Simulation summary

| Formula | System | Theory | In-N WBO (bond to leaving group) | IAO atomic charge at the In centre [e] | IAO charge on the leaving N [e] |
|---|---|---|---|---|---|
| the transition state in the aqueous cleavage of the In-N bond of In(NH2)2(NH3)-NHIn(NH2)2(NH3) (a cluster model of InN) by acid hydrolysis with H3O⁺ | 3 further explicit waters, etchant at 1 mol/L, hydrolysis; at this point: In-N breaks | ωB97M-V/SMD//B3LYP-D4 | 0.07 | 1.54 | -1.05 |